Formula  System  Functional  Remark  Energy relative to the polar orthorhombic Pca2_1 phase [meV per formula unit]
HfO2 + 9.38 at.% La + 9.38 at.% V (cation basis), orthorhombic Pbca, antipolar  σ = 0, single SQS configuration, Hf26La3V3O64  HSE06 on r2SCAN+rVV10 geometries  not checked against measurements; the polar phase is strongly distorted  55.3
(Mg, Ta) co-doped monoclinic Hf0.5Zr0.5O2 (P21/c) with 3.12% Mg and 6.25% Ta on the cation sites  σ = 0, single SQS configuration, Zr15Hf14Ta2MgO64  HSE06 on r2SCAN+rVV10 geometries  not checked against measurements  -64.6
HfO2 + 3.12 at.% Ba + 3.12 at.% Mo (cation basis), orthorhombic Pbca, antipolar  σ = 0, single SQS configuration, Hf30BaMoO64  HSE06 on r2SCAN+rVV10 geometries  not checked against measurements  -13.2
t-Hf0.25Zr0.75O2:Ga (P42/nmc) with 6.25% Ga on the cation sublattice and 1.56% charge-compensating V_O on the O sublattice  σ = 0, single SQS configuration, Zr23Hf7Ga2O63  r2SCAN+rVV10  this method missed its lab check  2.4